{"formula": "monocalcium aluminate", "sg": "P21/m, monoclinic", "xc": "r2SCAN", "electronic permittivity": 3.08, "lowest optical vibration [cm⁻¹]": 157, "highest vibration at Γ, with the longitudinal shift [cm⁻¹]": 843, "polar coupling factor 1/ε∞ − 1/ε0": 0.223}
{"formula": "Ga2GeS", "sg": "I-42d, tetragonal", "xc": "HSE06", "theoretical band gap [eV]": 1.47}
{"formula": "As", "sg": "Pm-3m", "xc": "r²SCAN+rVV10", "net magnetic moment [μB/atom]": 0.00}
{"formula": "Mg2PtY", "sg": "Cmcm, orthorhombic", "xc": "the Boltzmann equation for a metal (r²SCAN, scaled by Ziman's formula, with PBEsol's spin-orbit correction)", "phonon-limited resistivity at 77 K by Ziman's formula in r2SCAN, with any correction for spin-orbit coupling [μΩ cm]": 6.72}